Task: estimate the HSE06 result for the (110) surface of Ge3Si (space group P21/m) (10.1 Å film, hydrogen-capped).
Answer: calculated minimum direct energy gap 1.994 eV and E_surf with the bulk solid and H2 molecules as reference states 0.344 J/m^2

Q: What does PBEsol give for a (0 1 0) slab of Ba2HfOS3 (space group Immm) (thickness t = 12.4 Å)?
A: The calculated minimum direct energy gap is 1.365 eV.

Task: estimate the HSEsol+SOC result for the (110) surface of Cs2KInCl6 (space group Fm-3m) (11.5 Å film).
Answer: calculated minimum direct energy gap 4.749 eV

Q: What does HISS+SOC give for a (0001) slab of hexagonal tripotassium bismuthide (space group P63/mmc) (thickness t = 21.7 Å)?
A: The calculated minimum direct energy gap is 0.255 eV.